Simulation summary

compound; symmetry; method; lowest optical phonon at the zone centre (negative if imaginary) [cm⁻¹]
Sr2PbO3; Immm, No. 71; SevenNet-0 (machine-learned potential); -167.7